DFT results

We ran DFT (PBEsol) on N4 Nb3 Ta1 in P-6m2 (-1.5% uniaxial strain along [0001]) and found that its cell parameter a is 5.881 Å, its unit-cell edge length c is 2.817 Å, its density is 10.15 g/cm³, its average nearest-neighbour interatomic distance is 2.198 Å, its minimum distance from Nb to its nearest neighbors is 2.203 Å and its longest Nb bond length in the first coordination shell is 2.214 Å.

We ran DFT (PBE) on a sheet of In3Al2GaSe6 (+0.75% uniaxial strain along a shortest lattice vector) and found that its average nearest-neighbour interatomic distance is 2.574 Å, its out-of-plane distance between the outermost atoms is 5.134 Å, its minimum distance from Se to its nearest neighbors is 2.498 Å, its longest Se bond length in the first coordination shell is 2.661 Å and its transverse in-plane strain ε_trans is -0.187 %.